Task: estimate the r2SCAN+U result for Ni2FeAsO6 (R3) (at 300 K).
Answer: lattice thermal conductivity along the a axis within a single 100 nm grain 8.5 W m⁻¹ K⁻¹, lattice thermal conductivity κ_L of an individual 100 nm crystallite along the b axis 8.5 W m⁻¹ K⁻¹ and intragrain lattice thermal conductivity along c for a grain size of 100 nm 7.8 W m⁻¹ K⁻¹

Task: estimate the r2SCAN result for YIn(PO4)2 (I-4m2).
Answer: max. phonon frequency 1186 1/cm, highest Γ-point LO phonon wavenumber 1186 1/cm, DOS-weighted average phonon frequency ω_av 478 1/cm, Θ_D from the first moment of the phonon DOS 917 K, largest phonon band gap 281 1/cm and ZPE 88.9 meV per atom